{"compound": "orthorhombic RaBe₂AsP", "space_group": "Cmcm", "method": "r2SCAN+SOC", "remark": "doubtful: it includes the strain energy of another functional's geometry", "excess enthalpy over a mechanical mixture of I4/mmm RaBe₂P₂ and I4/mmm RaBe₂As₂ [meV per atom]": 0.730}